Calculated properties

rev-vdW-DF2 run on β-Si3N4(0001) covered with NH2 (6.0 nm⁻²) and NH (6.0 nm⁻²), band of the symmetric C-H stretch of CH2 bonded to C and Si (mixed with the symmetric C-H stretch of CH3 bonded to O; one mode per cell) at the reacting site after the step N-H* + Si(nPr)(OMe)3 → N-Si(nPr)(OMe)2* + MeOH, cell area 1.5 nm² (remark: not checked against measurements; the product may have lower forms) finished: infrared intensity (per cell, field normal to the surface) = 5.5 km/mol
PBEsol run on a-InGaZnO4 terminated by OH at an areal density of 6.9 nm⁻², band of the O-H stretch of hydrogen-bonded OH bonded to In and Zn (one mode per cell) at the reacting site before the step O-H* + O-SiH2(NHtBu)* → (O)2SiH2* + tBuNH2 (earlier: SiH2(NHtBu)2 binds at O-H and loses NHtBu as tBuNH2), cell area 1.2 nm² (remark: not checked against measurements; one small patch, and a learned potential made the glass) finished: infrared intensity (per cell, field normal to the surface) = 5.1 km/mol
rev-vdW-DF2 run on otherwise hydrogen-covered silicon (110) face, band of the antisymmetric C-H stretch of CH3 bonded to Ge (2 modes per cell) at the reacting site before the step CH3* + H* → CH4(g) (at two bonded surface atoms (Ge-CH3 and Ge-H)), cell area 1.3 nm² (remark: not checked against measurements) finished: infrared intensity (per cell, field normal to the surface) = 0.3 km/mol
PBEsol run on adsorbate-free α-Al2O3(0001), band of the Si-O stretch of O bonded to three Al and Si (mixed with the symmetric Al-O stretch of O bonded to three Al and Si; one mode per cell) at the reacting site after the step SiMe3Cl → SiMe3* + Cl*, cell area 1.4 nm² (remark: not checked against measurements; other bonds also changed, which the equation doesn't show; the product may have lower forms; rough, from few k-points) finished: infrared intensity (per cell, summed over both in-plane directions) = 39 km/mol